{"formula": "K3NdTm2S6", "sg": "C2/m, #12", "xc": "r2SCAN+rVV10", "mean atoms-in-molecules (AIM) charge on K [e]": 0.80, "mean atoms-in-molecules (AIM) charge on Nd [e]": 1.96, "mean atoms-in-molecules (AIM) charge on Tm [e]": 1.99, "mean atoms-in-molecules (AIM) charge on S [e]": -1.39}
{"formula": "CrRuGa", "sg": "I4mm, #107", "xc": "r2SCAN", "mean combined spin moment of each Cr atom and the polarization it induces [Bohr magnetons]": 2.5}